DFT results

1. zinc-blende GaAs (F-43m): GFN1-xTB (tight binding) estimated Vickers hardness (empirical correlation) 4.474 GPa, longitudinal acoustic velocity (polycrystalline average) 4.376 km s⁻¹, S-wave velocity of the polycrystalline material 2.438 km s⁻¹, θ_D from the mean sound velocity 279.8 K [experiment: Knoop hardness = 7.5 GPa (sphalerite, single crystal, 25 g load, varies with orientation), longitudinal speed of sound = 5.24 km/s, transverse speed of sound = 3.35 km/s (single crystal, 300 K, piezoelectrically active shear mode), Debye temperature = 344 K (cubic)]